Compound  Symmetry  System  Method  Remark  Relaxation energy (charge 0, from the geometry of charge -1) [eV]  Huang Rhys factor (charge 0, from the geometry of charge -1)  Effective phonon energy (charge 0, along the 0/-1 configuration coordinate) [meV]  Relaxation energy (charge -1, from the geometry of charge 0) [eV]  Huang Rhys factor (charge -1, from the geometry of charge 0)  Effective phonon energy (charge -1, along the 0/-1 configuration coordinate) [meV]
silicon (Si)  -  substitutional vanadium, spin-polarized, total moment 1 μB at charge state 0 and 2 μB at charge state -1  DD-r²SCAN  the spin is unsure; such values missed their lab check  0.03  1.3  26  0.04  1.3  27
α-quartz SiO2  P3221  Fe on Si's site, net spin 4 μB at charge 0 and 5 μB at charge -1, in a metastable form at charge -1  DFT (r2SCAN)  such values missed their lab check  1.09  29  29  1.26  32  32